| formula | symmetry | system | method | remark | result |
|---|---|---|---|---|---|
| fluorinated (-111) facet of m-HfO2 (θ_F = 18.3 nm⁻²) | - | surface Hf atom (bonded to 3 O and 4 F, and to Cl of the adsorbate; 2.1 Å below the adsorbate-free surface's top heavy atom) beside intact adsorbed AlMe2Cl, 0.76 nm⁻² coverage | HSE06 ΔSCF on r2SCAN+rVV10 geometries | its lab check passed, but had no case like this; the surface is metastable, as it has a lower form; its calibration, in a metal, may not carry over; a bond of the surface opens; less sure, as electrons probably drifted into a level that the hole pulls down; less sure for a transition metal in a compound | EB(Hf 4f7/2) (adsorbate-free surface E_vac = 0, calibrated to one experimental line) 25.00 eV |
| monoclinic zirconium dioxide | P21/c, no. 14 | diffusion of interstitial tantalum, path: the lowest for long-range travel along one line, charge +2 | r2SCAN | a rival form or path lies close; the supercell may bias an open shell's anisotropy; not checked against measurements | slope of migration energy vs. tensile biaxial strain in the (001) plane -104 meV/%; strain coefficient of the migration energy under uniaxial tension along [100] 24 meV/% |
| amorphous In-Zn mixed oxide with a molar In-to-Zn ratio of 1:3 | - | O atom (bonded to 1 In and 3 Zn; 3.87 Å from the defect) at an O vacancy holding two H (charge 0; as two H on metals; the missing O was bonded to 1 In and 3 Zn; nearest metals In at 2.0 Å, Zn at 2.1 Å, Zn at 2.1 Å, Zn at 2.3 Å and In at 3.3 Å) | LAK on r2SCAN geometries | such values missed their lab check; a learned potential made the glass | C_Q (e²qQ/h) of ¹⁷O -1.78 MHz |
| the reaction Al(N(CH3)2)(acac)* → Al(N(CH3)2)* + acac* on Al/Cu-terminated η2-CuAl(001) (axes b < c < a) | - | acac: acetylacetonate | harmonic transition-state theory on optB88-vdW//rev-vdW-DF2 | the same calculation in rev-vdW-DF2 missed its lab check on barriers | decadic logarithm of the forward rate coefficient in s⁻¹ at 200 °C -2.4; decadic logarithm of the forward rate coefficient in s⁻¹ at 300 °C 0.7; decadic logarithm of the forward rate coefficient in s⁻¹ at 400 °C 2.8; log10 of the backward rate constant in site⁻¹ s⁻¹ at 300 °C and unit coverages 5.1 |
| amorphous 1:1:2 indium-gallium-zinc oxide | - | mean spectrum of 8 random O atoms, defect-free, melt-quenched sample 7, broadened by 1 eV, energy scale aligned to the experimental peak of ZnO | LAK with a full core hole on r2SCAN geometries | such values missed their lab check; a learned potential made the glass | O K-edge XANES onset energy at σ = 0.25 Mb 531.95 eV; centroid energy of the O K-edge absorption spectrum between 528 and 548 eV 538.64 eV; O K-edge XAS peak position (1st of 2 peaks) 534.4 eV; energy position of oxygen K-edge XANES peak 2 of 2 537.8 eV |
| amorphous In-Zn mixed oxide with a molar In-to-Zn ratio of 5:1 | - | In atom (bonded to 5 O; to 6 O without the defect; 2.20 Å from the defect) at an O vacancy (charge +2; the missing O was bonded to 3 In and 1 Zn; nearest metals In at 2.2 Å, In at 2.3 Å, Zn at 2.7 Å, In at 2.7 Å and In at 3.4 Å) | HSE06 on r2SCAN geometries | such values missed their lab check, which had only other elements; a learned potential made the glass | ¹¹⁵In NQCC (C_Q) -204 MHz |
| otherwise H-passivated (110) surface of Si | - | band of the bend of SiH bonded to three Si (4 modes per cell) beside the reacting site before the step AsH3(g) → AsH2* + H* (at two bonded surface atoms (bare Si and bare Si)), computational cell 1.3 nm² in area | PBEsol | - | intensity-weighted centroid of the harmonic frequencies 590 cm^-1 |
| Ru(0001), with a quarter layer of O in hcp hollows (2×2) | - | band of the rock of CH3 bonded to N (mixed with the antisymmetric N-C stretch of CH3 bonded to N; the lower in wavenumber of 2 such; 12 modes per cell) at the reacting site after the step Ti(NMe2)4 → Ti(NMe2)3* + NMe2*, 1.0 nm² cell | PBEsol | not checked against measurements; the product may have lower forms | IIR per cell (E ⊥ surface) 5.0 km/mol |
| Ga adatom on free-standing monolayer 2H-WS2 | - | - | r2SCAN+rVV10 | depends on the cell's size; the carrier is lower when delocalised; such values missed their lab check | (0/−) charge transition level above the VBM 2.42 eV; (0/−) charge transition level below the CBM -0.45 eV; charge-state transition energy E(0/-1) on the absolute vacuum scale -3.53 eV |
| RuCpEt(CO)2 adsorbed on bare θ-TaN(0001), ending in Ta | - | associative (non-dissociative) adsorption at 1.12 nm⁻² | r2SCAN+rVV10 | partly dissociated, with a bond stretched by over 18%; the surface is metastable, as it has a lower form; at best metastable, as a reacted form is lower in r2SCAN+rVV10 | adsorbate preparation energy 11.15 eV; adsorbate-slab interaction energy, excluding deformation energies -18.50 eV; nonlocal correlation contribution to the adsorption energy (dispersion) -1.34 eV |
| cubic yttria | Ia-3, no. 206 | vacancy-hydrogen pair (V_Y–H_i), charge -1, spin 1/2, on the Y site with 6 O at a mean 2.28 Å, about C1 symmetry, nucleus: Y with 6 O at 2.12 to 2.39 Å, 2.39 Å from the atom with the most spin | DD-PBE0 on HSE06 geometries | this charge is never the stable one; the isotropic part lacks core polarization | isotropic part of the ⁸⁹Y hyperfine tensor 5.14 MHz; Y-89 axial HFCC b (A∥ = a_iso + 2b) 0.27 MHz |
| MgO | Fm-3m | Ge on Mg's site, charge +1, spin 1/2, about Oh symmetry, nucleus: Mg with 6 O at 2.07 to 2.15 Å, 4.24 Å from the atom with the most spin, mean of 6 alike | PBEsol on HSE06 geometries | this charge is never the stable one | magnesium-25 quadrupole coupling constant eQV_zz/h 1.99 MHz; net spin within the atom's Voronoi cell 0.009 electrons |
| aqueous-phase scission of the indium–phosphorus bond in In(OH)2(H2O)-PH2 (a molecular model for InP) by the OH⁻ ion | - | hydrolysis route, +1 explicit H2O, 1 M etchant | DLPNO-CCSD(T)/CBS//B3LYP-D4 plus ωB97M-V/SMD solvation | this method missed its lab check; the metal has fewer neighbors than in many solids, so may react far more easily than its film; the metal may hold too few waters; with so few waters the barrier may be far off; ωB97M-V's barriers on metals are below measured ones | activation free energy at 25 °C (largest rise from the reactants or any earlier minimum) 106.5 kJ/mol; base-10 logarithm of the per-bond Eyring rate in s⁻¹ at 25 °C and an etchant concentration of 1 mol L⁻¹ -5.9 |
| rearranged form of bare C54-TiSi2(001), after adsorbing 0.6 O per nm² | - | removal of one surface atom as Ti(g), periodic surface cell, 1.57 nm² in area | rev-vdW-DF2//r2SCAN+rVV10 | not checked against measurements; a rebuilt layer, which a real surface needn't reach; an upper bound | lowest removal energy found among the sites, with any ligands supplied by the surface 7.51 eV |
| β-Si3N4(0001) (NH2: 6.0 nm⁻², NH: 6.0 nm⁻²) | - | band of the symmetric N-H stretch of hydrogen-bonded NH2 bonded to Hf and Si (one mode per cell) at the reacting site after the step N-H* + HfCl4 → N-HfCl3* + HCl, computational cell 1.5 nm² in area | r2SCAN+rVV10 | such values missed their lab check in r2SCAN+rVV10; the product may have lower forms; rough for a hydrogen-bonded group | band position with Morse anharmonic correction 3209 cm^-1 |
| aqueous-phase Si–H scission of SiH2(OH)-H by HF | - | extra explicit waters: 3, etchant: 1 M, mechanism: associative | ωB97M-V/C-PCM//B3LYP-D4 | this method missed its lab check | activation free energy at 25 °C (largest rise from the reactants or any earlier minimum) 68.0 kJ/mol; base-10 logarithm of the per-bond Eyring rate in s⁻¹ at 25 °C and an etchant concentration of 1 mol L⁻¹ 0.9 |
| aqueous-phase scission of the scandium–oxygen bond in ScCl2(H2O)-OSc(OH)2(H2O) (a molecular model for Sc2O3) by the HF2⁻ ion | - | 3 added explicit waters, c(etchant) = 1 mol/L, via initial addition of the new group to the metal | ωB97M-V/SMD//B3LYP-D4 | this method missed its lab check; includes the metal's uptake of water; the metal may hold too few waters; forms with a further bridge, which can be much lower, were left out | relative electronic energy of the pre-reactive complex (separated reactants set to zero) -194.5 kJ/mol; electronic energy change from the separated reactants to the first transition state (forming the Sc-F bond) -151.2 kJ/mol; electronic energy of the first intermediate (bond intact, new non-water ligand on the metal) relative to the separated reactants -240.6 kJ/mol; ΔE‡_elec (separated reactants → TS2, Sc–F bond formation) -196.0 kJ/mol; electronic energy ΔE of intermediate 2 measured from the isolated reactants, with the bond retained and a new non-aqua ligand on the metal -263.2 kJ/mol; ΔEel for separated reactants → TS3 (2 H transferred) -208.7 kJ/mol |
| zinc-blende SiGe | F-43m | Sn on Ge's site next to a vacancy of Si, an ordered alloy, charge 0, spin 1, about C3v symmetry, nucleus: Sn with 3 Si at 2.69 to 2.70 Å, part of the defect, 3.12 Å from the atom with the most spin | r2SCAN on HSE06 geometries | the ground state is unsure; probably depends on the cell's size | net spin within the atom's Voronoi cell -0.024 electrons |
| wurtzite zinc oxide | P63mc, no. 186 | indium-vacancy pair (In_Zn–V_Zn), total magnetization (μB): 2 for q = +1, 1 for q = 0 | r2SCAN | one charge would lose its carrier to a band; depends on the cell's size; such energies were too low in their lab check | vertical luminescence energy for conduction-band electron capture, initial defect charge +1 1.16 eV; vertical optical transition energy for hole ionization at q = +1 0.10 eV |
| cubic rhodium metal | Fm-3m, no. 225 | randomly distributed substitutional F on Rh sites, concentration of 2.9 per 100 host sites | PBEsol | many defects may have changed form on relaxing | minimum F–F nearest-neighbor distance 2.32 angstrom; minimum interatomic distance r_min for F-Rh pairs 2.13 angstrom; minimum Rh–Rh nearest-neighbor distance 2.54 angstrom |
| amorphous Ga-Zn oxide (Ga:Zn = 2:1) | - | O atom (bonded to 1 Ga and 2 Zn; 2.72 Å from the defect) at an O vacancy holding one H (charge +1; as H on metal; the missing O was bonded to 2 Ga and 1 Zn; nearest metals Ga at 1.8 Å, Zn at 2.1 Å, Ga at 2.7 Å, Ga at 3.6 Å and Ga at 3.6 Å) | LAK on r2SCAN geometries | such values missed their lab check; a learned potential made the glass | C_Q (e²qQ/h) of ¹⁷O 5.15 MHz |
| amorphous In-Ga oxide (In:Ga = 1:2) | - | O atom (of a hydroxyl; neighbours Ga at 1.91 Å (which has 4 O), Ga at 2.27 Å (6 O), In at 2.59 Å (6 O); H at 0.994 Å; 0.99 Å from the defect) at an O vacancy holding two H (charge +2; as one H on metal and a hydroxyl; the missing O was bonded to 2 In and 1 Ga; nearest metals Ga at 1.9 Å, In at 2.3 Å, In at 2.4 Å, In at 3.4 Å and Ga at 3.5 Å) | r2SCAN | not checked against measurements; a learned potential made the glass; includes a lasting rearrangement of the glass; without the cell's charged background, about 0.2 eV higher per unit of positive charge; with the core hole its sign may differ | O 1s BE shift (initial state only) vs. mean O BE of the defect-free film 0.58 eV; initial-state contribution to the O 1s binding energy shift, referenced to the same atom with no defect present 0.65 eV |
| a bilayer of PtSSe (Se-Pt-S from the bottom) on PtS2 sliding from AbC AcB to AbC BaC stacking | - | sites lettered from the bottom, anions in capitals, strained to a common lattice | r2SCAN+rVV10 | not checked against measurements | work of separation of the AbC AcB stacked bilayer 19.97 meV/Å^2; sliding energy barrier per unit cell out of AbC AcB stacking 26.84 meV per unit cell; ΔEb/A for sliding out of AbC AcB stacking 2.439 meV/Å^2; sliding energy barrier per unit cell out of AbC BaC stacking 16.49 meV per unit cell; peak interlayer shear stress (AbC AcB start) 570 MPa |
| bixbyite indium(III) oxide | Ia-3, no. 206 | titanium-oxygen pair (Ti_In–O_i), charge +2, spin 1/2, on the In site with 6 O at a mean 2.19 Å, about C1 symmetry, nucleus: O with 1 O at 1.31 Å, 1 Ti at 2.09 Å and 1 In at 2.29 Å, 1.31 Å from the atom with the most spin | HSE06 | - | smallest-magnitude principal value of the ¹⁷O hyperfine tensor 33.2 MHz; ¹⁷O principal hyperfine coupling constant (middle by magnitude) 39.8 MHz; ¹⁷O principal hyperfine coupling constant (largest in magnitude) -186 MHz; core-polarization contribution to the ¹⁷O isotropic hyperfine coupling constant 61.5 MHz |